Formula, Space group, Theory, ΔEf [eV atom⁻¹]
Li9NS3, Pm-3m, r2SCAN, -1.2
P4O7Se, P-1, r2SCAN+D4, -1.7